* ordered Ta0.5Nb0.5C (space group P-1, no. 2): PBEsol average DOS within approximately ±0.4 eV of the Fermi level 0.336 states/eV per atom
* LaAuZn2In(100) surface (space group I-4m2, no. 119), 6.5 Å film: SevenNet-l3i5 (machine-learned potential) surface energy γ 0.64 J m⁻²
* FeGa5 (space group I4/mcm): r2SCAN average DOS within approximately ±0.4 eV of the Fermi level 0.390 states/eV per atom, near-EF spin polarization -36.27 %, maximum local spin moment 1.797 Bohr magnetons
* RhPtCu2 (space group Cm), Fe substituting for Pt, 1 in 9: PBEsol (remark: doubtful) total spin moment per cell 4.421 Bohr magnetons